Simulation summary

According to PBEsol, Al2Ga4P3Sb2As (Cm) (remark: doubtful: it includes the strain energy of another functional's geometry) has an energy of formation of -0.28 eV per atom.
According to PBE, orthorhombic zinc germanium dinitride (remark: doubtful: it includes the strain energy of another functional's geometry) has an energy of formation of -0.18 eV per atom.
According to PET-OMat-S (machine-learned potential), Os8ScLu3 (P3m1) has an energy of formation of -0.39 eV per atom.
At the MACE-MPA-0 (machine-learned potential) level, VScGe2Si2 (Amm2) shows an energy of formation of -0.28 eV per atom.
At the RPBE level, vacancy-ordered double perovskite cesium hexabromostannate(IV) (remark: doubtful: it includes the strain energy of another functional's geometry) shows an energy of formation of -1.36 eV per atom.
At the MACE-MPA-0+D3(BJ) (machine-learned potential) level, tetragonal strontium titanium trioxide (I4/mcm) shows an energy of formation of -3.39 eV per atom. Experiment gives SrTiO3 (Pm-3m) a formation enthalpy of -1672.4 kJ/mol, or -3.4666 eV/atom (298 K).
According to PET-MAD-S 1.6 (machine-learned potential), WSiC2 (P3m1) has an energy of formation of 0.16 eV per atom.
According to PBE+D3(BJ), BiSb3Se2S4 (Cm) has an energy of formation of -0.35 eV per atom.
At the PW91 level, Sn2NiPtHf2 (R3m) (remark: doubtful: it includes the strain energy of another functional's geometry) shows an energy of formation of -0.73 eV per atom.
At the MACE-MPA-0 (machine-learned potential) level, ReMo4S10 (Cm) (remark: doubtful: it includes the strain energy of another functional's geometry) shows an energy of formation of -0.74 eV per atom.
According to PET-MAD-S 1.6 (machine-learned potential), PtHfSe2Te2 (Pm) (remark: doubtful: it includes the strain energy of another functional's geometry) has an energy of formation of -0.74 eV per atom.
At the PBE level, InGaO3 (Cm) (remark: doubtful: it includes the strain energy of another functional's geometry) shows an energy of formation of -1.60 eV per atom.
According to PET-MAD-S 1.6 (machine-learned potential), YSc3Al2N6 (Pm) has an energy of formation of -1.77 eV per atom.
At the LDA level, InScYN3 (I4mm) (remark: doubtful: it includes the strain energy of another functional's geometry) shows an energy of formation of -1.46 eV per atom.
At the PET-OMAD-S+D3(BJ) (machine-learned potential) level, WSeS (tungsten sulfide selenide) (C2/m) shows an energy of formation of -0.80 eV per atom.
According to PBE, SnSi3 (Fmm2) has an energy of formation of 0.22 eV per atom.